DFT results

crystal	case	functional	remark	ω$_{harm}$ [cm^-1]
amorphous SiO2 with 4.1 OH per nm²	band of the rock of CH2 bonded to C and Si (mixed with the rock of CH3 bonded to C; rock of CH2 bonded to two C; one mode per cell) at the reacting site before the step O-H* + O-Si(nPr)Cl2* → (O)2Si(nPr)Cl* + HCl (earlier: Si(nPr)Cl3 binds at O-H and loses Cl as HCl), 1.5 nm² cell	DFT (PBEsol)	such values missed their lab check in r2SCAN+rVV10; one small patch, and a learned potential made the glass	776